Computed values

[HSE] (0 1 0) Al4As3InSb2 surface (space group Cm), 8.4 Å film: calculated band gap = 1.6 eV
[r²SCAN+D3(BJ)] Ga2SeS (space group P2/m), sheet, 2 layers: electron affinity = 3.7 eV
[HSE] CS3Sc4 (space group I4/mmm): calculated band gap = 0.0 eV
[HSE] (11-20) Ca2F2S surface (space group P-3m1), 9.7 Å film: electron affinity = 1.3 eV
[r²SCAN+rVV10] ordered Sb2Se1.5Te1.5 (space group Cm): calculated smallest direct gap = 0.236 eV
[GGA-PBEsol] Ag2Cs2HfSe4 (space group C222), Nb_{Hf}, 1 in 4: calculated widest gap near the Fermi level = 1.714 eV, calculated gap between filled and empty levels = 0.000 eV
[HSE] YSeF (space group P63/mmc), (10-10) surface, 10.5 Å film: ionization energy = 6.9 eV
[GGA-PBEsol] Au4In3Pd2, (001) surface slab, about 8 Å thick (on the ordered crystal's own axes), with Ga for the outermost In: work function = 4.8 eV
[vdW-DF-C09] Cu3Nb2O8 (space group P-1), In substituting for Cu (site 1 of 2), 1 in 6 (remark: not the ground state): net spin moment of the cell = 0.000 μB, largest spin moment on one atom = 0.002 μB
[rigid-ion Morse (force field)] Zn4SiGe3O12 (space group P-1): shear modulus (Hill average) = 119.5 GPa, Young's modulus (Hill average) = 303.9 GPa, highest zone-centre vibration of the computed cell = 911.5 cm⁻¹, energy of mixing from ZnGeO3 and ZnSiO3 in the Pnma structure = 3.568 meV/atom, Poisson's ratio (Hill average) = 0.272, longitudinal speed of sound in a polycrystal = 7.728 km/s
[HISS] (1 0 0) ordered Ga0.6Al0.4P surface (space group C2), 12.9 Å film: ionization energy = 5.4 eV
[optB86b-vdW] Ag2Se4W (space group I-42m) (remark: doubtful: it includes the strain energy of another functional's geometry): formation energy = -0.1 eV per atom
[GGA-PBEsol] P4PdSr3 (space group Immm): density of states within about 0.4 eV of the Fermi level = 0.300 states/eV per atom
[r²SCAN+rVV10] Ti5In2Sn (space group I4/mmm), neutral In-on-Ti antisite (next to 4 Sn and 8 Ti), 40-atom cell: density of states within about 0.4 eV of the Fermi level = 0.895 states/eV per atom
[r²SCAN] Hg3Pb3S3SeTe2 (space group Cm): energy of mixing from Pb3Hg3SeTe5 and Pb3Hg3SeS5 in the Cm structure = 35.62 meV/atom
[revTPSS] (0 1 0) Hg2MgS3 surface (space group Imm2), 6.1 Å film: calculated smallest direct gap = 1.748 eV